Q: What does r2SCAN with spin–orbit coupling give for Sc₅RbTe₈ [C2/m]?
A: The r2SCAN+SOC band gap is 0.36 eV.

Q: What does r2SCAN meta-GGA give for GaZnNb₄C₂ [P6̄m2]?
A: The cell volume per atom is 14.5 Å³ per atom.

Task: estimate the r2SCAN meta-GGA result for Sc6InAl5 [Immm].
Answer: second-order elastic constant C11 176 GPa, second-order elastic constant C12 73.0 GPa, second-order elastic constant C13 -7.9 GPa, second-order elastic constant C22 94.3 GPa, second-order elastic constant C23 72.5 GPa and second-order elastic constant C33 175 GPa

Task: estimate the r2SCAN meta-GGA result for Ti3Rh4Cu [R-3m].
Answer: L* 77, a* 0.00, CIELAB b* -5 and CIELAB chroma 5

Q: What does r2SCAN meta-GGA give for AuIrMg₂ [I4/mmm]?
A: The unscreened plasma energy of the conduction electrons is 6.51 eV, the minimum unscreened plasma energy over polarizations is 6.09 eV, the energy of the lowest plasmon mode is 16.12 eV, the plasmonic figure of merit −ε′/ε″ at 633 nm is 0.51, the solar absorptivity of the opaque material is 33 % and the luminous transmittance of a 10 nm thick film is 26 %.

Q: What does r2SCAN meta-GGA give for NiTeSe₃ [C2/m]?
A: The cell volume per atom is 24.0 Å³ per atom.

Q: What does r2SCAN+U give for MoZnF₅ [C2/c]?
A: The average Zn Bader charge is 1.55 e, the average Mo Bader charge is 2.21 e and the average F Bader charge is -0.75 e.

Task: estimate the r2SCAN+rVV10 result for C₁₂H₁₂Br₂N₂Zn [P1̄].
Answer: pressure coefficient of the band gap dE_g/dP -59.0 meV/GPa, theoretical dE_g/d ln V 0.81 eV, theoretical derivative of the smallest direct gap with respect to ln V 0.72 eV and bulk modulus (K) 13.7 GPa

Q: What does r2SCAN+U give for FeCuO₃ [R3̄]?
A: The cell volume per atom is 9.8 Å³ per atom.

Task: estimate the r2SCAN meta-GGA result for NiMgGe₃ [Cmmm].
Answer: absolute value of eQV_zz/h at the nickel nucleus 12.1 MHz and frequency of the uppermost Ni NQR line 6.08 MHz

Task: estimate the r2SCAN+rVV10 shifted to the HSE06 gap result for BaAl2Te2Se2 [Cccm].
Answer: refractive index along the a axis at 589 nm 2.59, refractive index n along [010] at λ = 589 nm 2.53 and refractive index at 589 nm for light polarized along c 2.37

Task: estimate the r2SCAN+rVV10 result for SbAs (antimony arsenide) [R3̄m].
Answer: imaginary part of the interband dielectric function at 3 eV 28 and imaginary part of the interband dielectric function at 5 eV 6.0